Relaxed structures from a DFT study of Zn at the Σ9 (114)[1-10] symmetric tilt grain boundary in bcc W

They can include metastable forms and reference structures, such as a clean host or a free molecule. Learned potentials proposed many of the starting structures, and made any amorphous part.

A periodic cell (W135Zn), relaxed in r2SCAN with the first 16 atoms held:
136
Lattice="8.9633 0 0 0 9.507 0 0 0 26.0919" pbc="T T T"
W 3.361 2.418 0.053
W 7.843 2.418 0.053
W 1.12 7.172 0.053
W 5.602 7.172 0.053
W 1.12 4.507 0.353
W 5.602 4.507 0.353
W 3.361 9.26 0.353
W 7.843 9.26 0.353
W 1.12 1.887 1.449
W 5.602 1.887 1.449
W 3.361 6.64 1.449
W 7.843 6.64 1.449
W 1.12 1.801 24.786
W 5.602 1.801 24.786
W 3.361 6.554 24.786
W 7.843 6.554 24.786
W 3.361 4.042 2.124
W 7.843 4.042 2.122
W 1.12 8.793 2.125
W 5.602 8.793 2.124
W 3.36 1.348 2.869
W 7.842 1.348 2.868
W 1.121 6.102 2.871
W 5.599 6.102 2.87
W 1.119 3.479 3.613
W 5.601 3.479 3.613
W 3.36 8.233 3.613
W 7.842 8.232 3.611
W 1.121 0.819 4.376
W 5.6 0.818 4.376
W 3.36 5.573 4.378
W 7.842 5.573 4.374
W 3.36 2.944 5.106
W 7.842 2.941 5.103
W 1.12 7.695 5.106
W 5.6 7.695 5.105
W 3.361 0.304 5.857
W 7.842 0.304 5.853
W 1.119 5.056 5.859
W 5.602 5.056 5.859
W 1.122 2.416 6.612
W 5.599 2.416 6.612
W 3.361 7.169 6.612
W 7.843 7.17 6.609
W 3.36 4.523 7.37
W 7.842 4.524 7.352
W 1.121 9.281 7.361
W 5.6 9.282 7.362
W 3.36 1.896 8.1
W 7.842 1.896 8.095
W 1.121 6.643 8.098
W 5.6 6.644 8.098
W 1.123 4.012 8.845
W 5.598 4.012 8.845
W 3.361 8.77 8.838
W 7.842 8.766 8.823
W 1.123 1.347 9.611
W 5.599 1.347 9.612
W 3.36 6.101 9.616
W 7.842 6.105 9.6
W 7.842 3.495 10.349
W 3.361 3.469 10.403
W 1.116 8.238 10.367
W 5.604 8.237 10.368
W 3.358 0.795 11.05
W 7.842 0.776 11.021
W 1.125 5.527 11.061
W 5.597 5.528 11.06
W 7.842 7.712 11.735
W 1.109 2.938 11.768
W 5.612 2.938 11.766
W 3.361 7.734 11.756
Zn 3.362 2.407 13.091
W 7.843 2.354 13.098
W 1.122 7.11 13.103
W 5.6 7.11 13.102
W 3.361 5.09 13.264
W 1.196 0.314 13.439
W 5.531 0.312 13.443
W 7.843 5.033 13.406
W 1.123 2.857 14.463
W 5.601 2.856 14.463
W 3.362 7.638 14.494
W 7.844 7.65 14.477
W 3.362 0.733 15.109
W 1.122 5.476 15.136
W 5.602 5.476 15.135
W 7.844 0.732 15.156
W 3.363 3.408 15.829
W 7.844 3.419 15.9
W 1.121 8.173 15.889
W 5.604 8.174 15.889
W 1.124 1.286 16.639
W 5.6 1.285 16.639
W 3.362 6.035 16.633
W 7.844 6.036 16.627
W 1.124 3.94 17.388
W 5.599 3.94 17.388
W 3.361 8.689 17.405
W 7.844 8.692 17.405
W 3.362 1.819 18.114
W 7.844 1.819 18.123
W 1.123 6.566 18.126
W 5.601 6.566 18.126
W 3.361 4.45 18.86
W 7.843 4.454 18.877
W 1.121 9.21 18.874
W 5.602 9.211 18.874
W 1.122 2.344 19.632
W 5.6 2.344 19.632
W 3.361 7.093 19.633
W 7.843 7.095 19.63
W 3.361 0.23 20.379
W 7.843 0.232 20.38
W 1.119 4.984 20.377
W 5.604 4.983 20.377
W 3.361 2.863 21.114
W 7.843 2.859 21.115
W 1.119 7.614 21.117
W 5.603 7.615 21.117
W 1.121 0.739 21.857
W 5.602 0.739 21.858
W 3.362 5.493 21.854
W 7.843 5.492 21.857
W 1.119 3.401 22.627
W 5.603 3.4 22.628
W 3.361 8.154 22.625
W 7.843 8.152 22.626
W 3.361 1.266 23.391
W 7.842 1.265 23.394
W 1.121 6.02 23.391
W 5.6 6.02 23.391
W 3.361 3.975 24.065
W 7.843 3.974 24.063
W 1.122 8.727 24.065
W 5.602 8.728 24.065

A periodic cell (W135Zn), relaxed in r2SCAN with the first 16 atoms held:
136
Lattice="8.9633 0 0 0 9.507 0 0 0 26.0919" pbc="T T T"
W 3.361 2.418 0.053
W 7.843 2.418 0.053
W 1.12 7.172 0.053
W 5.602 7.172 0.053
W 1.12 4.507 0.353
W 5.602 4.507 0.353
W 3.361 9.26 0.353
W 7.843 9.26 0.353
W 1.12 1.887 1.449
W 5.602 1.887 1.449
W 3.361 6.64 1.449
W 7.843 6.64 1.449
W 1.12 1.801 24.786
W 5.602 1.801 24.786
W 3.361 6.554 24.786
W 7.843 6.554 24.786
W 3.36 4.04 2.121
W 7.841 4.039 2.122
W 1.12 8.795 2.12
W 5.601 8.795 2.119
W 7.841 1.348 2.866
W 3.36 1.35 2.866
W 1.118 6.101 2.862
W 5.602 6.101 2.861
W 1.116 3.482 3.604
W 5.603 3.482 3.605
W 3.36 8.234 3.606
W 7.842 8.235 3.604
W 1.12 0.821 4.365
W 5.6 0.821 4.365
W 3.36 5.573 4.365
W 7.841 5.574 4.37
W 3.36 2.94 5.108
W 7.841 2.944 5.098
W 1.119 7.698 5.096
W 5.601 7.698 5.096
W 3.36 0.303 5.846
W 7.841 0.306 5.85
W 1.12 5.06 5.841
W 5.6 5.061 5.84
W 1.124 2.422 6.589
W 5.595 2.421 6.589
W 3.36 7.17 6.592
W 7.842 7.171 6.596
W 3.36 4.53 7.341
W 7.841 4.524 7.347
W 1.12 9.284 7.339
W 5.599 9.284 7.34
W 3.36 1.884 8.112
W 7.84 1.893 8.087
W 1.118 6.649 8.08
W 5.601 6.649 8.08
W 1.119 4.018 8.81
W 5.601 4.018 8.811
W 3.36 8.764 8.82
W 7.841 8.759 8.822
W 1.105 1.363 9.56
W 5.611 1.363 9.564
W 3.36 6.107 9.581
W 7.841 6.119 9.591
W 1.134 8.262 10.345
W 5.585 8.262 10.345
W 3.359 3.477 10.355
W 7.841 3.505 10.367
Zn 3.352 0.732 11.039
W 7.841 0.785 11.006
W 1.122 5.522 11.013
W 5.597 5.524 11.013
W 1.117 2.937 11.717
W 5.604 2.94 11.718
W 3.359 7.632 11.732
W 7.842 7.713 11.743
W 3.361 2.348 13.086
W 7.843 2.339 13.097
W 1.125 7.091 13.086
W 5.597 7.094 13.086
W 7.844 4.992 13.419
W 1.073 0.242 13.474
W 5.65 0.243 13.478
W 3.362 4.966 13.458
W 1.133 2.857 14.483
W 5.592 2.858 14.483
W 3.362 7.628 14.485
W 7.844 7.605 14.496
W 3.363 0.719 15.157
W 7.845 0.715 15.167
W 1.125 5.466 15.162
W 5.6 5.466 15.161
W 3.363 3.406 15.914
W 7.845 3.405 15.906
W 1.125 8.161 15.908
W 5.602 8.16 15.909
W 1.125 1.277 16.657
W 5.601 1.277 16.657
W 3.363 6.026 16.653
W 7.845 6.027 16.653
W 1.121 3.93 17.411
W 5.604 3.931 17.411
W 3.362 8.687 17.408
W 7.844 8.686 17.413
W 3.362 1.808 18.14
W 7.844 1.808 18.141
W 1.122 6.562 18.139
W 5.604 6.562 18.139
W 7.844 4.449 18.89
W 3.362 4.45 18.89
W 1.122 9.202 18.891
W 5.603 9.202 18.891
W 1.12 2.337 19.645
W 5.603 2.337 19.645
W 3.361 7.089 19.646
W 7.843 7.088 19.644
W 3.362 0.225 20.391
W 7.843 0.226 20.392
W 1.121 4.979 20.391
W 5.603 4.979 20.391
W 3.362 2.857 21.127
W 7.843 2.858 21.127
W 1.121 7.611 21.127
W 5.602 7.611 21.127
W 1.121 0.736 21.867
W 5.603 0.736 21.867
W 3.362 5.49 21.867
W 7.843 5.489 21.866
W 1.121 3.398 22.634
W 5.602 3.398 22.634
W 3.362 8.152 22.634
W 7.843 8.151 22.634
W 3.361 1.264 23.398
W 7.843 1.264 23.398
W 1.12 6.017 23.398
W 5.602 6.017 23.399
W 3.362 3.974 24.07
W 7.843 3.975 24.071
W 1.121 8.727 24.07
W 5.603 8.727 24.07

A periodic cell (W135Zn), relaxed in r2SCAN with the first 16 atoms held:
136
Lattice="8.9633 0 0 0 9.507 0 0 0 26.0919" pbc="T T T"
W 3.361 2.418 0.053
W 7.843 2.418 0.053
W 1.12 7.172 0.053
W 5.602 7.172 0.053
W 1.12 4.507 0.353
W 5.602 4.507 0.353
W 3.361 9.26 0.353
W 7.843 9.26 0.353
W 1.12 1.887 1.449
W 5.602 1.887 1.449
W 3.361 6.64 1.449
W 7.843 6.64 1.449
W 1.12 1.801 24.786
W 5.602 1.801 24.786
W 3.361 6.554 24.786
W 7.843 6.554 24.786
W 3.361 4.035 2.122
W 7.842 4.035 2.122
W 1.12 8.79 2.122
W 5.601 8.789 2.124
W 3.36 1.34 2.867
W 7.843 1.339 2.867
W 1.12 6.092 2.869
W 5.601 6.092 2.866
W 1.119 3.47 3.611
W 5.602 3.468 3.611
W 3.361 8.221 3.607
W 7.841 8.221 3.608
W 1.12 0.803 4.375
W 5.601 0.806 4.371
W 3.361 5.557 4.373
W 7.841 5.557 4.373
W 3.361 2.926 5.099
W 7.841 2.927 5.1
W 1.12 7.672 5.099
W 5.601 7.679 5.102
W 3.361 0.283 5.851
W 7.843 0.283 5.851
W 1.12 5.029 5.866
W 5.601 5.04 5.852
W 1.12 2.397 6.598
W 5.602 2.395 6.605
W 3.358 7.146 6.605
W 7.846 7.146 6.605
W 5.601 9.254 7.35
W 3.357 4.501 7.358
W 7.846 4.502 7.358
W 1.119 9.245 7.354
W 3.363 1.863 8.082
W 7.84 1.863 8.083
W 1.12 6.606 8.103
W 5.602 6.617 8.089
W 5.602 3.991 8.817
W 3.368 8.731 8.829
W 7.836 8.731 8.829
W 1.12 3.951 8.883
W 1.12 1.273 9.53
W 5.601 1.327 9.596
W 3.352 6.071 9.608
W 7.851 6.071 9.608
W 3.373 3.457 10.372
W 7.828 3.46 10.373
W 1.119 8.187 10.361
W 5.601 8.233 10.352
W 3.332 0.769 11.038
W 7.871 0.769 11.037
W 5.602 5.514 11.03
W 1.121 5.439 11.09
Zn 1.121 2.708 11.69
W 5.602 2.93 11.733
W 3.366 7.675 11.736
W 7.838 7.676 11.737
W 3.345 2.425 13.07
W 7.861 2.425 13.069
W 1.121 7.089 13.098
W 5.602 7.141 13.081
W 1.121 0.276 13.284
W 5.604 0.327 13.43
W 3.414 5.075 13.465
W 7.792 5.074 13.464
W 1.122 2.95 14.414
W 5.604 2.924 14.488
W 3.354 7.677 14.486
W 7.853 7.677 14.487
W 3.359 0.78 15.113
W 7.848 0.78 15.113
W 1.122 5.515 15.161
W 5.604 5.527 15.163
W 3.357 3.456 15.896
W 7.851 3.456 15.896
W 1.122 8.214 15.895
W 5.603 8.22 15.888
W 1.122 1.324 16.61
W 5.604 1.323 16.634
W 3.363 6.079 16.65
W 7.845 6.08 16.65
W 1.121 3.972 17.388
W 5.603 3.973 17.406
W 3.361 8.735 17.399
W 7.845 8.735 17.4
W 3.359 1.848 18.118
W 7.849 1.848 18.118
W 1.122 6.602 18.132
W 5.603 6.603 18.131
W 3.36 4.484 18.883
W 7.845 4.484 18.883
W 1.121 9.239 18.876
W 5.603 9.241 18.874
W 1.121 2.365 19.629
W 5.602 2.367 19.633
W 3.362 7.124 19.636
W 7.842 7.123 19.636
W 3.362 0.255 20.383
W 7.842 0.255 20.383
W 1.121 5.006 20.379
W 5.602 5.008 20.384
W 3.362 2.88 21.116
W 7.843 2.88 21.116
W 1.121 7.636 21.118
W 5.602 7.636 21.118
W 1.121 0.756 21.859
W 5.603 0.756 21.86
W 3.362 5.509 21.861
W 7.843 5.51 21.861
W 1.121 3.413 22.629
W 5.603 3.412 22.629
W 3.361 8.167 22.63
W 7.843 8.167 22.63
W 3.36 1.276 23.393
W 7.843 1.276 23.394
W 1.12 6.031 23.391
W 5.602 6.029 23.392
W 3.361 3.979 24.066
W 7.844 3.98 24.066
W 1.121 8.733 24.067
W 5.602 8.733 24.066

A periodic cell (W135Zn), relaxed in r2SCAN with the first 16 atoms held:
136
Lattice="8.9633 0 0 0 9.507 0 0 0 26.0919" pbc="T T T"
W 3.361 2.418 0.053
W 7.843 2.418 0.053
W 1.12 7.172 0.053
W 5.602 7.172 0.053
W 1.12 4.507 0.353
W 5.602 4.507 0.353
W 3.361 9.26 0.353
W 7.843 9.26 0.353
W 1.12 1.887 1.449
W 5.602 1.887 1.449
W 3.361 6.64 1.449
W 7.843 6.64 1.449
W 1.12 1.801 24.786
W 5.602 1.801 24.786
W 3.361 6.554 24.786
W 7.843 6.554 24.786
W 3.36 4.041 2.122
W 7.843 4.042 2.122
W 1.12 8.795 2.122
W 5.602 8.796 2.122
W 3.359 1.35 2.868
W 7.843 1.351 2.868
W 1.119 6.103 2.867
W 5.601 6.103 2.867
W 1.12 3.481 3.612
W 5.601 3.481 3.61
W 3.36 8.236 3.609
W 7.842 8.236 3.61
W 1.12 0.822 4.373
W 5.601 0.822 4.372
W 3.36 5.575 4.372
W 7.843 5.575 4.373
W 3.36 2.946 5.103
W 7.842 2.945 5.103
W 1.12 7.701 5.103
W 5.601 7.7 5.101
W 5.602 5.061 5.849
W 3.361 0.309 5.854
W 7.843 0.309 5.853
W 1.12 5.059 5.854
W 1.12 2.419 6.613
W 5.602 2.421 6.606
W 3.36 7.174 6.604
W 7.844 7.174 6.604
W 3.359 4.529 7.356
W 7.845 4.529 7.356
W 1.12 9.286 7.356
W 5.601 9.285 7.351
W 3.358 1.898 8.097
W 7.845 1.899 8.097
W 1.12 6.651 8.091
W 5.602 6.651 8.089
W 1.121 4.016 8.847
W 5.602 4.019 8.828
W 3.36 8.775 8.832
W 7.844 8.775 8.832
W 1.12 1.36 9.631
W 5.601 1.36 9.592
W 3.362 6.109 9.594
W 7.84 6.109 9.594
W 1.12 8.239 10.349
W 3.354 3.495 10.37
W 7.849 3.494 10.369
W 5.601 8.254 10.356
W 1.12 5.544 11.044
W 5.602 5.537 11.032
W 3.363 0.791 11.053
W 7.84 0.791 11.052
W 5.602 2.953 11.737
W 3.358 7.705 11.74
W 7.845 7.706 11.74
W 1.12 2.985 11.815
W 1.124 0.271 13.098
W 3.368 2.337 13.117
W 7.836 2.336 13.116
W 1.121 7.098 13.113
W 5.602 7.123 13.09
W 5.603 0.288 13.402
W 3.365 5.02 13.431
W 7.841 5.018 13.431
Zn 1.12 2.76 14.523
W 5.602 2.881 14.491
W 3.366 7.639 14.486
W 7.84 7.639 14.487
W 1.121 5.466 15.138
W 3.327 0.737 15.168
W 7.877 0.737 15.168
W 5.603 5.49 15.153
W 3.376 3.414 15.884
W 7.829 3.414 15.884
W 1.121 8.158 15.894
W 5.602 8.185 15.896
W 5.603 1.278 16.639
W 3.362 6.034 16.638
W 7.844 6.034 16.638
W 1.12 1.248 16.692
W 1.121 3.913 17.34
W 5.602 3.938 17.41
W 3.368 8.684 17.407
W 7.836 8.683 17.407
W 3.361 1.815 18.135
W 7.844 1.815 18.136
W 1.121 6.557 18.128
W 5.603 6.563 18.131
W 3.358 4.45 18.882
W 7.846 4.451 18.882
W 1.121 9.197 18.881
W 5.603 9.205 18.881
W 1.12 2.338 19.643
W 5.602 2.338 19.634
W 3.359 7.092 19.638
W 7.845 7.091 19.637
W 3.362 0.226 20.385
W 7.841 0.225 20.385
W 1.121 4.972 20.366
W 5.602 4.982 20.381
W 3.362 2.86 21.121
W 7.842 2.86 21.121
W 1.12 7.607 21.123
W 5.602 7.61 21.12
W 1.121 0.735 21.857
W 5.603 0.737 21.862
W 3.362 5.489 21.861
W 7.842 5.489 21.861
W 1.12 3.399 22.63
W 5.602 3.397 22.626
W 3.362 8.151 22.632
W 7.842 8.151 22.632
W 3.361 1.264 23.395
W 7.842 1.263 23.395
W 1.12 6.017 23.387
W 5.602 6.015 23.392
W 3.363 3.973 24.067
W 7.842 3.973 24.067
W 1.12 8.727 24.068
W 5.602 8.726 24.066

A periodic cell (W135Zn), relaxed in r2SCAN with the first 16 atoms held:
136
Lattice="8.9633 0 0 0 9.507 0 0 0 26.0919" pbc="T T T"
W 3.361 2.418 0.053
W 7.843 2.418 0.053
W 1.12 7.172 0.053
W 5.602 7.172 0.053
W 1.12 4.507 0.353
W 5.602 4.507 0.353
W 3.361 9.26 0.353
W 7.843 9.26 0.353
W 1.12 1.887 1.449
W 5.602 1.887 1.449
W 3.361 6.64 1.449
W 7.843 6.64 1.449
W 1.12 1.801 24.786
W 5.602 1.801 24.786
W 3.361 6.554 24.786
W 7.843 6.554 24.786
W 3.361 4.042 2.117
W 7.843 4.041 2.118
W 1.119 8.795 2.119
W 5.601 8.795 2.118
W 3.36 1.348 2.863
W 7.841 1.349 2.863
W 1.12 6.102 2.862
W 5.601 6.102 2.863
W 1.12 3.481 3.605
W 5.601 3.481 3.605
W 3.36 8.234 3.605
W 7.842 8.234 3.605
W 1.119 0.82 4.367
W 5.601 0.82 4.366
W 3.361 5.574 4.366
W 7.842 5.574 4.366
W 3.361 2.945 5.093
W 7.842 2.944 5.094
W 1.12 7.697 5.094
W 5.601 7.698 5.094
W 3.36 0.305 5.843
W 7.844 0.305 5.843
W 1.12 5.059 5.842
W 5.602 5.059 5.844
W 1.12 2.418 6.597
W 5.602 2.417 6.597
W 3.361 7.171 6.597
W 7.843 7.172 6.597
W 3.359 4.528 7.342
W 7.844 4.528 7.343
W 1.12 9.28 7.342
W 5.601 9.283 7.343
W 3.36 1.896 8.077
W 7.843 1.896 8.077
W 1.12 6.649 8.082
W 5.602 6.648 8.075
W 1.121 4.016 8.818
W 5.602 4.017 8.82
W 3.363 8.77 8.817
W 7.841 8.77 8.817
W 1.12 1.351 9.586
W 5.601 1.353 9.593
W 3.359 6.106 9.587
W 7.844 6.106 9.587
W 3.361 3.491 10.338
W 7.842 3.491 10.338
W 5.601 8.229 10.339
W 1.119 8.231 10.358
W 3.382 0.787 11.014
W 7.821 0.787 11.014
W 1.121 5.533 11.038
W 5.602 5.537 11.02
W 1.12 2.952 11.735
W 5.603 2.962 11.742
W 3.37 7.7 11.742
W 7.834 7.701 11.742
Zn 1.123 0.353 13.03
W 3.362 2.347 13.107
W 7.844 2.345 13.108
W 1.12 7.057 13.113
W 5.602 7.076 13.095
W 5.603 0.228 13.382
W 3.347 5 13.381
W 7.858 4.999 13.375
W 1.122 2.856 14.512
W 5.603 2.883 14.483
W 3.361 7.631 14.492
W 7.844 7.63 14.493
W 3.371 0.728 15.19
W 7.836 0.728 15.191
W 1.121 5.46 15.157
W 5.603 5.475 15.17
W 3.361 3.409 15.92
W 7.845 3.408 15.92
W 1.121 8.177 15.891
W 5.603 8.152 15.907
W 5.603 1.271 16.634
W 3.361 6.03 16.645
W 7.846 6.03 16.645
W 1.122 1.276 16.671
W 1.121 3.937 17.419
W 5.603 3.936 17.41
W 3.364 8.691 17.419
W 7.842 8.691 17.42
W 1.122 6.567 18.138
W 5.603 6.566 18.143
W 3.361 1.814 18.152
W 7.844 1.814 18.152
W 3.362 4.453 18.894
W 7.844 4.452 18.894
W 1.121 9.201 18.895
W 5.602 9.207 18.888
W 1.121 2.34 19.647
W 5.602 2.339 19.642
W 3.362 7.092 19.642
W 7.842 7.091 19.642
W 3.361 0.229 20.395
W 7.844 0.228 20.395
W 1.121 4.981 20.392
W 5.602 4.982 20.39
W 3.364 2.861 21.129
W 7.841 2.861 21.129
W 1.12 7.61 21.129
W 5.603 7.614 21.127
W 1.121 0.738 21.868
W 5.602 0.737 21.867
W 3.363 5.492 21.868
W 7.842 5.492 21.868
W 1.121 3.401 22.636
W 5.602 3.399 22.632
W 3.361 8.152 22.634
W 7.843 8.152 22.633
W 3.361 1.264 23.401
W 7.841 1.264 23.401
W 1.121 6.019 23.396
W 5.602 6.018 23.397
W 3.361 3.975 24.072
W 7.844 3.975 24.072
W 1.121 8.727 24.07
W 5.603 8.728 24.071

A periodic cell (W135Zn), relaxed in r2SCAN with the first 16 atoms held:
136
Lattice="8.9633 0 0 0 9.507 0 0 0 26.0919" pbc="T T T"
W 3.361 2.418 0.053
W 7.843 2.418 0.053
W 1.12 7.172 0.053
W 5.602 7.172 0.053
W 1.12 4.507 0.353
W 5.602 4.507 0.353
W 3.361 9.26 0.353
W 7.843 9.26 0.353
W 1.12 1.887 1.449
W 5.602 1.887 1.449
W 3.361 6.64 1.449
W 7.843 6.64 1.449
W 1.12 1.801 24.786
W 5.602 1.801 24.786
W 3.361 6.554 24.786
W 7.843 6.554 24.786
W 3.361 4.039 2.12
W 7.843 4.04 2.12
W 1.12 8.794 2.12
W 5.602 8.794 2.12
W 3.362 1.348 2.867
W 7.841 1.348 2.866
W 1.121 6.1 2.864
W 5.602 6.098 2.862
W 1.121 3.478 3.606
W 5.603 3.478 3.608
W 3.361 8.232 3.606
W 7.843 8.231 3.606
W 1.121 0.817 4.368
W 5.603 0.816 4.368
W 3.363 5.57 4.368
W 7.844 5.57 4.369
W 3.363 2.939 5.098
W 7.842 2.939 5.097
W 1.122 7.694 5.097
W 5.603 7.694 5.097
W 7.844 0.301 5.85
W 1.122 5.053 5.846
W 5.604 5.053 5.846
W 3.363 0.3 5.85
W 1.122 2.414 6.6
W 5.605 2.414 6.601
W 3.364 7.165 6.597
W 7.844 7.165 6.599
W 3.364 4.522 7.349
W 1.122 9.276 7.344
W 5.605 9.278 7.347
W 7.844 4.521 7.351
W 3.363 1.887 8.09
W 7.847 1.89 8.091
W 1.123 6.643 8.084
W 5.604 6.643 8.085
W 1.123 4.009 8.825
W 5.605 4.005 8.832
W 3.365 8.762 8.83
W 7.847 8.761 8.827
W 5.608 1.349 9.6
W 1.125 1.351 9.584
W 3.363 6.095 9.588
W 7.846 6.094 9.583
W 1.125 8.241 10.345
W 5.606 8.219 10.336
W 3.363 3.479 10.353
W 7.846 3.486 10.362
W 3.361 0.77 11.04
W 7.856 0.772 11.049
W 1.128 5.521 11.03
W 5.597 5.534 11.037
W 1.145 2.943 11.749
W 3.353 7.691 11.743
W 7.853 7.67 11.734
W 5.586 2.945 11.774
W 5.683 0.264 12.795
W 3.346 2.282 13.135
W 7.851 2.344 13.118
W 1.124 7.093 13.097
W 5.586 7.103 13.114
W 1.068 0.248 13.348
W 3.366 4.957 13.316
W 7.837 5.006 13.429
W 5.584 2.849 14.525
W 1.13 2.863 14.509
W 3.363 7.602 14.492
W 7.829 7.646 14.481
Zn 3.36 0.684 15.208
W 7.823 0.732 15.185
W 1.121 5.476 15.164
W 5.591 5.458 15.159
W 3.36 3.414 15.906
W 7.837 3.43 15.89
W 1.142 8.206 15.883
W 5.579 8.204 15.894
W 3.357 6.042 16.636
W 7.84 6.054 16.637
W 1.093 1.293 16.668
W 5.612 1.292 16.687
W 1.115 3.948 17.411
W 5.597 3.948 17.418
W 3.361 8.689 17.426
W 7.841 8.688 17.409
W 3.353 1.813 18.116
W 7.84 1.821 18.141
W 1.118 6.573 18.134
W 5.601 6.573 18.134
W 3.358 4.463 18.889
W 7.841 4.457 18.884
W 1.117 9.213 18.887
W 5.6 9.213 18.892
W 1.121 2.35 19.648
W 3.358 7.096 19.642
W 7.841 7.098 19.639
W 5.595 2.35 19.651
W 3.358 0.232 20.393
W 7.842 0.234 20.388
W 1.12 4.99 20.388
W 5.598 4.99 20.389
W 3.359 2.863 21.115
W 7.841 2.866 21.123
W 1.118 7.617 21.123
W 5.602 7.617 21.125
W 1.12 0.742 21.865
W 5.6 0.743 21.867
W 3.36 5.495 21.867
W 7.842 5.496 21.862
W 1.117 3.404 22.634
W 5.603 3.404 22.635
W 3.36 8.155 22.632
W 7.843 8.156 22.632
W 3.36 1.269 23.396
W 7.842 1.265 23.398
W 1.119 6.02 23.398
W 5.603 6.022 23.394
W 3.361 3.975 24.068
W 7.842 3.975 24.069
W 1.121 8.728 24.067
W 5.602 8.727 24.067

A slab (W135Zn), relaxed in r2SCAN with the first 16 atoms held:
136
Lattice="8.9633 0 0 0 9.507 0 0 0 37.62" pbc="T T F"
W 1.118 1.803 18.178
W 5.6 1.803 18.178
W 3.359 6.556 18.178
W 7.84 6.556 18.178
W 3.359 2.422 19.539
W 7.84 2.422 19.539
W 1.118 7.175 19.539
W 5.6 7.175 19.539
W 1.118 4.515 19.801
W 5.6 4.515 19.801
W 3.359 9.269 19.801
W 7.84 9.269 19.801
W 1.118 1.886 20.932
W 5.6 1.886 20.932
W 3.359 6.64 20.932
W 7.84 6.64 20.932
Zn 3.353 2.305 6.491
W 7.832 2.408 6.489
W 1.107 7.12 6.513
W 5.595 7.122 6.513
W 1.142 0.137 7.181
W 5.564 0.141 7.181
W 3.351 4.927 7.206
W 7.837 4.893 7.163
W 1.065 2.86 7.789
W 5.644 2.864 7.79
W 3.356 7.588 7.779
W 7.836 7.621 7.781
W 7.836 0.753 8.499
W 1.123 5.519 8.518
W 5.587 5.518 8.517
W 3.354 0.705 8.557
W 3.355 3.411 9.284
W 7.838 3.422 9.322
W 1.108 8.175 9.326
W 5.602 8.177 9.325
W 1.113 1.308 10.057
W 5.597 1.308 10.059
W 3.355 6.061 10.068
W 7.836 6.053 10.058
W 1.119 3.926 10.803
W 5.592 3.927 10.803
W 3.355 8.682 10.799
W 7.837 8.682 10.799
W 3.356 1.805 11.536
W 7.836 1.806 11.532
W 1.115 6.56 11.54
W 5.595 6.561 11.54
W 3.356 4.449 12.279
W 7.837 4.453 12.286
W 1.116 9.209 12.29
W 5.595 9.209 12.29
W 1.114 2.347 13.048
W 5.599 2.347 13.047
W 7.838 7.101 13.044
W 3.356 7.097 13.054
W 3.357 0.23 13.773
W 7.839 0.231 13.776
W 1.113 4.983 13.776
W 5.6 4.983 13.776
W 3.357 2.866 14.521
W 7.838 2.862 14.521
W 1.115 7.618 14.525
W 5.598 7.618 14.526
W 1.116 0.74 15.264
W 5.597 0.739 15.263
W 3.357 5.493 15.259
W 7.838 5.492 15.26
W 1.116 3.403 16.031
W 5.598 3.403 16.031
W 3.357 8.156 16.032
W 7.838 8.155 16.029
W 3.357 1.266 16.786
W 7.839 1.266 16.787
W 1.118 6.02 16.787
W 5.597 6.02 16.787
W 3.359 3.978 17.468
W 7.84 3.978 17.465
W 1.118 8.732 17.469
W 5.599 8.732 17.47
W 3.359 4.044 21.601
W 7.84 4.044 21.601
W 1.118 8.797 21.601
W 5.6 8.797 21.601
W 3.358 1.349 22.343
W 7.84 1.349 22.344
W 1.117 6.102 22.344
W 5.599 6.103 22.344
W 1.117 3.485 23.084
W 5.599 3.485 23.084
W 3.358 8.238 23.084
W 7.84 8.238 23.084
W 1.118 0.825 23.851
W 5.6 0.825 23.851
W 3.359 5.578 23.851
W 7.841 5.578 23.851
W 3.359 2.948 24.574
W 7.84 2.948 24.574
W 1.118 7.702 24.574
W 5.599 7.702 24.574
W 3.358 0.308 25.321
W 7.84 0.308 25.321
W 1.117 5.062 25.321
W 5.599 5.062 25.321
W 1.116 2.42 26.071
W 5.598 2.42 26.072
W 3.357 7.173 26.071
W 7.839 7.173 26.072
W 3.357 4.537 26.822
W 7.839 4.537 26.822
W 1.117 9.29 26.822
W 5.598 9.29 26.822
W 3.357 1.912 27.557
W 7.838 1.912 27.557
W 1.116 6.666 27.557
W 5.598 6.666 27.557
W 1.117 4.037 28.29
W 5.599 4.037 28.29
W 3.358 8.79 28.29
W 7.839 8.791 28.29
W 1.116 1.366 29.101
W 5.598 1.366 29.101
W 3.357 6.12 29.101
W 7.838 6.12 29.101
W 3.357 3.467 29.841
W 7.839 3.467 29.841
W 1.117 8.221 29.841
W 5.598 8.221 29.841
W 3.355 0.739 30.454
W 7.837 0.739 30.454
W 1.114 5.492 30.454
W 5.596 5.492 30.454
W 1.114 2.982 31.11
W 5.596 2.982 31.11
W 3.355 7.735 31.11
W 7.836 7.735 31.11
